Simulation summary

reduced-density amorphous InGaZnO4 (ρ = 4.75 g cm⁻³), In atom (bonded to 5 O at 2.07 to 2.25 Å), pristine structure from quench run 7 / HSE06 on r2SCAN geometries (remark: such values missed their lab check, which had only other elements; a learned potential made the glass) / quadrupole coupling C_Q of ¹¹⁵In -285 MHz